DFT results

Calculations on Si₂Ta (space group P6₂22, hexagonal) (0.2 at.% excess Si) with PBEsol + dilute-defect thermodynamics (remark: the same calculation in r2SCAN missed its lab check on diffusion in compounds; a lower path may exist) yield a total effective activation energy (vacancy formation plus migration) for diffusion perpendicular to the c axis by Ta vacancies at 300 °C of 5.28 eV, an effective activation energy for diffusion in the basal plane via the Si antisite-vacancy pair at 300 °C (formation + migration) of 4.91 eV, a Q_eff for basal-plane diffusion via divacancies at 300 °C, E_f + E_m of 5.93 eV and an effective activation energy for Ta interstitial-mediated diffusion in the basal plane at 300 °C (formation + migration) of 9.72 eV.